DFT results

Formula & Symmetry & Functional & Average net Bader charge per Li atom [e] & Average net Bader charge per Mn atom [e] & Average net Bader charge per Si atom [e] & Average net Bader charge per O atom [e] \\
\hline
Li₄MnO₆Si & C2 & r²SCAN+U & 0.90 & 1.98 & 3.31 & -1.48 \\